formation of [In(C10H12N2O8)(H2O)2]⁻ from [In(C10H13N2O8)(H2O)] and H2O in aqueous solution with release of H⁺, ligand, in any protonation state: ethylenediaminetetraacetate / LC-ωPBE-D3(BJ)/SMD//B3LYP-D4 with no outer waters and a literature proton hydration energy (remark: the same calculation in ωB97M-V/SMD missed its lab check; the method's mean absolute error on like measurements is 4.1 log units) / −log₁₀ Ka (T = 25 °C): 4.9
amorphous In-Ga oxide (In:Ga = 2:1), In atom (with a share of the trapped electrons; neighbours O at 2.18, 2.24 and 2.31 Å; nearest metal Ga at 3.09 Å; 2.82 Å from the defect) at interstitial H (charge -1; as a hydroxyl; nearest metals Ga at 2.3 Å, In at 2.4 Å, In at 2.5 Å, In at 2.7 Å and In at 2.8 Å) / HSE06 ΔSCF on r2SCAN geometries (remark: not checked against measurements; a learned potential made the glass; it may ionize in a larger cell; metals trap two of the electrons, and in HSE06 such forms are almost never as stable as charge +1; without the cell's charged background, about 0.2 eV higher per unit of positive charge) / ΔBE(In 3d) relative to the In mean in the defect-free film: -0.84 eV
Ir(111)-(2×2) with 0.25 ML of O in fcc sites, N atom (bonded to H and 2 C, and to Ir of the surface; donating an H bond to O) of intact adsorbed HNEt2, coverage 0.98 per nm² / RPBE ΔSCF on r2SCAN+rVV10 geometries (remark: its lab check passed, but had no case like this) / N 1s binding energy (referenced to the Fermi level, calibrated to one measured line): 399.40 eV
bare β-Si3N4(0001), surface Si atom (bonded to 3 N, and to C of the adsorbate; 0.2 Å below the adsorbate-free surface's top heavy atom) beside intact adsorbed dicobalt hexacarbonyl tert-butylacetylene, coverage 0.67 per nm² / r2SCAN on r2SCAN+rVV10 geometries (remark: the surface is metastable, as it has a lower form; partly dissociated, with a bond stretched by over 18%; at best metastable, as a reacted form is lower; a bond of the surface opens) / atoms-in-molecules (AIM) charge on Si in the ground state: 2.97 e / Q_Bader of Si (final state, incl. core-hole charge): 2.62 e
zinc-blende GaAs in F-43m, Rh on Ga's site, in its lowest form at each charge / r2SCAN (remark: the spin is unsure) / (−1/0) acceptor level above the valence band: 0.56 eV / dε(0/-1)/dP, referenced to the VBM: 10 meV/GPa / linear pressure coefficient of E_CBM − ε(0/-1): 100 meV/GPa
GeH4 on the (101) face of fluorinated anatase TiO2 with 5.2 terminal F and 5.2 bridging F per nm², coverage 0.86 per nm², intact / r2SCAN+rVV10 (remark: not checked against measurements) / E_ads (negative for stable adsorption): -0.19 eV
second transition state (TS2) of Zn–S bond oxidation by H2O2 in water, Zn(OH)(H2O)2–SH ZnS model cluster, 3 further explicit waters, etchant at 1 mol/L, multistep oxidation; at this point: Zn-O forms, S-O forms, Zn-S breaks, O-O breaks and H transfer / B3LYP-D4/C-PCM / Zn–S distance to the leaving group: 2.432 angstrom / magnitude of the imaginary vibrational frequency: 444 1/cm / length of the partially formed Zn-O bond: 2.160 angstrom / angle θ between the incipient bond and the bond to the leaving group (LG): 145 degrees
magnesium oxide in Fm-3m, defect pair of a magnesium vacancy and a titanium substitutional on magnesium (VMg–TiMg), in its lowest form at each charge / DD-r2SCAN (remark: the supercell may bias an open shell's anisotropy; not checked against measurements) / biaxial strain coefficient of the defect formation energy ((001) plane, tensile positive), lowest value over all orientations, charge state -1, Fermi energy at the valence-band edge: -75 meV/% / largest (most positive) strain derivative of the formation energy among defect orientations, (001) biaxial tension, charge state -1, Fermi level at the valence band maximum: -31 meV/% / dE_f/dε for uniaxial stress ∥ [110] (ε > 0 in tension, q = -1, EF = E_VBM, min. over orientations): -35 meV/% / formation energy change per unit tensile strain under [110] uniaxial stress, highest value over orientations, q = -1, EF at the valence band maximum: -11 meV/%
B on Si's site with added H near the interface of pseudomorphic Si0.75Ge0.25 on Si(001), 7.5 Å into the Si from interface 1 / r2SCAN (remark: one site in one model; shallow levels aren't counted) / defect charge q stable over the whole Si0.75Ge0.25 bandgap: 0.00 e
the reaction CH3CH2OH* → CH2CH2OH* + H* on Mo(110) precovered with 10.7 O per nm², 1.12 nm² cell / rev-vdW-DF2 (remark: this method missed its lab check on clean surfaces' barriers; the layer has a lower arrangement that the search missed; the layer rearranges into a higher form than its reference, and a lower one may exist) / transition-state energy relative to the adsorbed reactant: 1.00 eV / change in transition-state energy from the clean surface, with both energies relative to the gas: 0.13 eV
missing O atom near the interface of amorphous Al2O3 with amorphous InGaZnO4, 0.4 Å into the amorphous Al2O3 from interface 2 / r2SCAN (remark: one site in one model; one charge is only metastable; the defect moves or rebonds away from this site; an unsure charge correction; a lower structure may be missing; the same calculation in HSE06 missed its lab check) / Et − Ev (+2/+1), a-InGaZnO4: 4.21 eV
hydroxylated monoclinic ZrO2 (001) facet with 7.5 μ-OH groups per nm², N atom (in C8H24N4Ta; bonded to 2 C and Ta, and to Zr of the surface; one of 2 alike) of the adsorbed product of the step O-H* + Ta(NMe2)5 → O-Ta(NMe2)4* + HNMe2, coverage 0.93 per nm² / PBEsol ΔSCF on r2SCAN+rVV10 geometries (remark: not checked against measurements; the product may have lower forms) / nitrogen 1s core-level binding-energy shift relative to N bonded to 2 C and Ta in gaseous Ta[N(CH3)2]5, mean of 5 atoms of this kind: -0.28 eV
wz-AlN:Ca,Ti with 8.33% Ca and 8.33% Ti as percentages of all cation sites, (0001) film at +1% biaxial strain, one quasi-random Al40Ca4Ti4N48 cell, lowest unconstrained path found for polarization reversal in 48 formula units / r2SCAN+rVV10 (remark: not checked against measurements) / ferroelectric switching barrier: 69.8 meV per formula unit
wurtzite aluminum nitride in P63mc, defect pair of a magnesium substitutional on aluminum and a hafnium substitutional on aluminum (MgAl–HfAl), in its lowest form at each charge / r2SCAN (remark: not checked against measurements) / ΔV_rel (q = -1, EF = EV): 14.1 Å^3 / trace of the relaxation volume tensor for q = -1, EF at the CBM: 7.3 Å^3 / sensitivity of the defect formation energy to biaxial tensile strain in the (001) plane, charge state -1, electron chemical potential at the VBM: -427 meV/% / dE_f/dε for uniaxial stress ∥ [100] (ε > 0 in tension, q = -1, EF = E_VBM, min. over orientations): -154 meV/% / formation energy change per unit tensile strain under [100] uniaxial stress, highest value over orientations, q = -1, EF at the valence band maximum: -148 meV/%
non-crystalline Ga-Zn oxide of metal composition Ga:Zn = 1:1, O atom (bonded to 2 Ga and 1 Zn; 3.76 Å from the defect) at interstitial H (charge +1; as a hydroxyl; nearest metals Ga at 2.4 Å, Zn at 2.4 Å, Ga at 3.0 Å, Zn at 3.1 Å and Zn at 3.5 Å) / HSE06 on r2SCAN geometries (remark: such values missed their lab check; a learned potential made the glass) / ¹⁷O quadrupole coupling constant (C_Q): 4.05 MHz
amorphous HfO2 film on a monolayer of WSe2, Se atom (bonded to 3 W at 2.49 to 2.52 Å; 3.0 Å from the defect's centre; 1.7 Å into the monolayer WSe2 from the interface) at an O dangling bond (backed by two Hf) with Cl in place of the O (charge 0; 0.9 Å into the amorphous HfO2 from the interface) in a stack / r2SCAN ΔSCF on HSE06+D3(BJ) geometries (remark: atoms' shifts narrowly missed their lab check; one small model of the interface) / Se 3d CLS referenced to the mean line inside the monolayer WSe2 without the defect: -0.17 eV